First-principles data

crystal; symmetry; theory; result
rubidium cerium mercury iodide (RbCeHg2I8); #2; r²SCAN+U; "unsigned on-site spin magnetic moment (Ce, w/ SOC) 1.02 μB; total spin moment M_spin with spin–orbit coupling (SOC) 0.99 μB per formula unit"
intermetallic PdAu6Al; #38; DFT (r2SCAN); DOS at the Fermi level 0.29 per eV per atom
Tl2UTe3O12; #166; DFT (r2SCAN); unsigned on-site spin magnetic moment (U, w/ SOC) 0.87 μB
lithium barium tantalum oxide (Li2Ba3TaO6); #164; DFT (r2SCAN); "shortest Li–O distance 1.88 Å; shortest Ta–O distance 2.00 Å; shortest Ba–O distance 2.80 Å"
RhPd2Cu; R3m; DFT (r2SCAN); mean atomic volume 14.0 Å³ per atom
Na2AgNpS4; P2/m; DFT (r2SCAN); total magnetic moment per atom 0.00 μB/atom
potassium manganese scandium telluride (K3MnSc3Te8); #166; r²SCAN+rVV10; magnetic moment on the manganese atom 3.94 μB
intermetallic Cu5Au5Al2; #12; DFT (r2SCAN); "C44 58.4 GPa; C55 43.3 GPa; C66 58.0 GPa; C15 0.0 GPa; C25 -4.9 GPa; C35 3.7 GPa"
intermetallic Sc6Zn5In; #71; DFT (r2SCAN); "shear modulus G 48.0 GPa; E 120 GPa; Poisson's ratio (μ) 0.25; density ρ 5.14 g/cm³; K 80.4 GPa; Ranganathan–Ostoja-Starzewski anisotropy index 1.6"
intermetallic ErNiAl2; #63; DFT (r2SCAN); "C44 72.9 GPa; C55 111 GPa; C66 61.0 GPa"
sodium lithium niobium oxide (NaLiNb2O4); #164; hybrid DFT (HSE06); calculated band-gap energy 2.36 eV
C3H10Br3NSn; #4; hybrid DFT (HSE06); calculated band-gap energy 3.22 eV
intermetallic NiAuZn3; #11; DFT (r2SCAN); "spectral extent of optical hyperbolicity 0.00 eV; average imaginary part of the interband relative permittivity (800–2500 nm) 36"
intermetallic HfAuAl; #187; DFT (r2SCAN); "shortest Au–Al distance 2.55 Å; shortest Hf–Au distance 3.01 Å"
Cu2Au2Zn; C2/m; DFT (r2SCAN); DOS at the Fermi level 0.29 per eV per atom
Cs2HgGeCl6; Fm-3m; r²SCAN+rVV10; highest zero-field quadrupole resonance frequency of the Cl nuclei 14.9 MHz